When HgZr₂AsTe₂ in P3̄m1 is calculated with DFT-r2SCAN, the volumetric mass density is 7.01 g/cc, the cohesive energy per atom is 4.18 eV/atom and the electronic DOS g(EF) is 0.29 per eV per atom.